{"formula": "bare, unpassivated (101) surface of the anatase polymorph of TiO2", "case": "surface Ti atom (bonded to 5 O, and to Cl of the adsorbate; 0.8 Å below the adsorbate-free surface's top heavy atom) beside intact adsorbed HCl, coverage 0.86 per nm²", "xc": "HSE06 ΔSCF on r2SCAN+rVV10 geometries", "remark": "its lab check passed, but had no case like this; its calibration, in a metal, may not carry over; less sure for a transition metal in a compound", "core-level Ti 2p3/2 binding energy (from the vacuum level of the adsorbate-free surface, calibrated to one measured line) [eV]": 463.61}
{"formula": "bare C54-TiSi2(001)", "case": "surface Ti atom (bonded to 8 Si, and to S of the adsorbate; 0.1 Å below the adsorbate-free surface's top heavy atom) beside reacted SF4 (split into S (on Si and Ti), 3 × F (on Ti) and F (on Si and Ti)), coverage 0.64 per nm²", "xc": "RPBE ΔSCF on r2SCAN+rVV10 geometries", "remark": "its lab check passed, but had no case like this; the thin slab distorts; the surface is metastable, as it has a lower form; its calibration, in a metal, may not carry over; other products may be lower", "core-level Ti 2p3/2 binding energy (from the Fermi level, calibrated to one measured line) [eV]": 453.80}
{"formula": "amorphous Al2O3 between TiN(001) electrodes", "case": "Ti atom (bonded to 1 O at 1.97 Å and 5 N at 2.05 to 2.21 Å; bonded to the added O; in the electrode's outer plane) at interstitial O (1.9 Å into the amorphous Al2O3 from the electrode's outer plane) in a stack", "xc": "r2SCAN ΔSCF", "remark": "atoms' shifts narrowly missed their lab check; one small model of the interface; the stack has a lower, rebuilt form; includes a wider rearrangement of the stack", "core-level Ti 2p3/2 binding energy (from the Fermi level, calibrated to one measured line) [eV]": 455.39, "core-level Ti 2p binding-energy shift (relative to the mean line inside the electrode without the defect) [eV]": 0.21}
{"formula": "(010)-oriented monoclinic HfO2 between two (001)-oriented TiN electrodes with O added at an areal density of 3.7 nm⁻²", "case": "Ti atom (bonded to 5 N at 2.02 to 2.21 Å and 1 H at 2.10 Å; bonded to the added H; in the electrode's outer plane) at H on O's site (2.0 Å into the monoclinic HfO2(010) from the electrode's outer plane) in a stack", "xc": "LAK ΔSCF on r2SCAN geometries", "remark": "atoms' shifts narrowly missed their lab check; one small model of the interface", "core-level Ti 2p3/2 binding energy (from the Fermi level, calibrated to one measured line) [eV]": 455.16, "core-level Ti 2p binding-energy shift (relative to the mean line inside the electrode without the defect) [eV]": 0.33}
{"formula": "a-Ta2O5 functionalized with OH at 4.7 groups/nm²", "case": "Ti atom (in C6H15O3Ti; bonded to 3 O, and to 3 O of the surface) of the adsorbed product of the step O-Ti(OiPr)3* + H2O → O-Ti(OH)(OiPr)2* + iPrOH (earlier: Ti(OiPr)4 binds at O-H and loses OiPr as iPrOH), coverage 0.79 per nm²", "xc": "r2SCAN ΔSCF on r2SCAN+rVV10 geometries", "remark": "its lab check passed, but had no case like this; one small patch, and a learned potential made the glass; the surface is metastable, as it has a lower form; its calibration, in a metal, may not carry over; the product may have lower forms; less sure for a transition metal in a compound", "core-level Ti 2p3/2 binding energy (from the vacuum level of the adsorbate-free surface, calibrated to one measured line) [eV]": 462.22}
{"formula": "Si(100)-(2×1), with one Cl on each dimer atom", "case": "Ti atom (in C4H12O4Ti; bonded to 4 O, and to Cl of the surface) of reacted Ti(OMe)4 (turned into C4H12ClO4Ti (with Cl from the slab, on Si)), coverage 0.85 per nm²", "xc": "HSE06 ΔSCF on r2SCAN+rVV10 geometries", "remark": "its lab check passed, but had no case like this; its calibration, in a metal, may not carry over; other products may be lower; less sure, as electrons probably drifted into a level that the hole pulls down; less sure for a transition metal in a compound", "core-level Ti 2p3/2 binding energy (from the vacuum level of the adsorbate-free surface, calibrated to one measured line) [eV]": 462.90}